wurtzite GaN in P63mc, Co on Ga's site / HSE (remark: this method missed its lab check) / minimum stable charge q_min: -1 e
NbAs in I41md, free-standing 1.25 nm diameter [100] nanowire, 24 atoms per repeat, as Nb12As12, 300 K, current along the wire, by projection on atomic spheres / r²SCAN (remark: partly reconstructed from the ideal cut; magnetic here, unlike the bulk, perhaps spuriously; functionals differ widely on its moments; its moments gain little, and may vanish with more k-points) / relative contribution of under-coordinated atoms to the ballistic conductance: 56.0 %
polar orthorhombic (Pca21) Hf0.5Zr0.5O2 with Mg on 3.12% of the cation sites and compensating vacancies on 1.56% of the O sites, film orientation (111), biaxial strain -1%, one Zr16Hf15MgO63 SQS, switching path: uniform, via Pbcm, oxygen through the cation planes / HSE06 on r2SCAN+rVV10 geometries (remark: not checked against measurements) / transition-state energy for polarization switching, relative to the initial polar state: 166.1 meV per formula unit
4H-CSi in P63mc, hexagonal, C_Si–Sc_Si, 4H polytype, charge 0, Cs symmetry, local vibrational mode: the 2nd highest of 4 / HSE06 at r2SCAN's lattice (remark: may lie within the host's longitudinal optical band) / harmonic wavenumber: 1013 1/cm
MoN in Pnma, Ag on N's site / RPBE on r2SCAN geometries (remark: not checked against measurements; the perfect host can distort, which makes this less sure) / Ag impurity formation energy, referenced to bulk Ag and N2: 6.89 eV
H2O(a) + O(a) → 2 OH(a) step on the TiN(100) slab with both N and Ti in the terminating layer / r2SCAN+rVV10//rev-vdW-DF2 (remark: not checked against measurements) / reaction energy with each species adsorbed separately: -0.73 eV
amorphous InGaZnO4 (a-InGaZnO4), O atom (bonded to 1 In and 2 Ga; 3.75 Å from the defect) at an O vacancy holding one H (charge -1; as H on metal; the missing O was bonded to 3 In and 1 Ga; nearest metals In at 1.6 Å, In at 1.8 Å, In at 2.2 Å, Zn at 3.5 Å and Ga at 3.6 Å) / HSE06 on r2SCAN geometries (remark: such values missed their lab check; a learned potential made the glass; metals trap two of the electrons, and in HSE06 such forms are almost never as stable as charge +1) / ¹⁷O quadrupole coupling constant (C_Q): 5.68 MHz
tetragonal BaO3Ti, B_i / r2SCAN with HSE06 band edges (remark: the perfect host is probably unstable at 0 K; a lower state may be missing) / maximum stable charge state, q_max: 3 e / minimum stable charge q_min: 0.00 e
a-Ta2O5 (4.7 OH/nm²), reaction O-H* + MoO2Cl2 → O-MoO2Cl* + HCl at a full inhibitor layer of acetic acid (bound by AcOH + OH* → C2H3O2* + H2O; 3.9 per nm²), less one molecule per cell,, 1.27 nm² slab cell, gas phase at 10 Pa / transition-state theory on ωB97M-V//r2SCAN+rVV10 (remark: not checked against measurements; from a constrained structure, not a true saddle; one patch of a glass that a learned potential made; the slab has a lower form; with estimated vibrations) / activation energy for reaction out of the adsorbed state from the Arrhenius equation at 400 °C: 1.44 eV / lg(k/s⁻¹) for the reaction starting from the adsorbed state, 400 °C: 2.4 / log10 of the probability of reaction per gas-surface collision at 400 °C: -3.0
gas-phase reaction SiCl3(SH) → SiCl3 + SH / ωB97M-V//PBE0-D3(BJ) (remark: not checked against measurements) / BDE at 298 K: 378.7 kJ mol⁻¹ / reaction Gibbs energy, ΔrG, at T = 298 K and p = 1 bar: 334 kJ mol⁻¹ / reaction Gibbs energy, ΔrG, at T = 500 K and p = 1 bar: 303 kJ mol⁻¹ / reaction Gibbs energy, ΔrG, at T = 700 K and p = 1 bar: 273 kJ mol⁻¹
Y4Rh9Si5 in R-3m, r2SCAN structure / r2SCAN with spin–orbit coupling + Boltzmann transport with a constant mean free path (remark: not checked against measurements) / relative resistivity change in a transverse magnetic field (orbital effect, averaged over three axes, B times mean free path of 100 T nm): 3.8 % / relative resistivity change in a transverse magnetic field (orbital effect, averaged over three axes, B times mean free path of 1000 T nm): 77 % / orbital Δρ∥/ρ0 averaged over three axes at Bℓ = 100 T·nm: 1.6 % / orbital Δρ∥/ρ0 averaged over three axes at Bℓ = 1000 T·nm: 32 %
amorphous gallium zinc oxide with an atomic Ga:Zn ratio of 1:1, O vacancy holding one H (charge 0; as H on metal; the missing O was bonded to 1 Ga and 3 Zn; nearest metals Ga at 1.9 Å, Zn at 2.4 Å, Zn at 2.6 Å, Ga at 2.8 Å and Zn at 2.9 Å) / HSE (remark: not checked against measurements; a learned potential made the glass) / relative energy E_rel (zero at the mean of the two neighboring charge states, positive for a never-stable form): 1.72 eV
substitutional Sn on the S site in a freestanding puckered SnS monolayer / rev-vdW-DF2 (remark: a further charge may be stable) / most stable charge state for EF at midgap: 0.00 e
Mo(110) with an adatom, reaction Mo(HCOO)* → Mo(HCOO)(g) at the added Mo atom (originally bonded to 4 Mo), 1.75 nm² cell / RPBE//r2SCAN+rVV10 (remark: not checked against measurements) / ΔE_des of the etch product: 5.19 eV
zinc-blende CdS in F-43m, Zn on Cd's site / r2SCAN with HSE06 band edges / sole stable charge state: 0.00 e
a-SiCN:H (21 at.% H, Si46N32C26H28), one N2 molecule, at one cell's bottleneck, in a ring of 11 Si, 5 C and 6 N atoms, centred 1.77 Å from the nearest atom of the undisturbed glass, closest contact N to H 2.08 Å, at the transition state / r2SCAN+rVV10 (remark: the glass is a bond-switching model; for the intact gas, which may also react with the glass; the top is approximate, as no saddle converged) / largest harmonic wavenumber of the guest species with the host immobilized: 2480 1/cm / 2nd highest harmonic frequency of the guest (host atoms fixed): 270 1/cm / 3rd highest guest harmonic frequency in the frozen-host approximation: 180 1/cm / 4th highest harmonic frequency of the guest (host atoms fixed): 150 1/cm / 5th highest harmonic frequency of the guest (host atoms fixed): 70 1/cm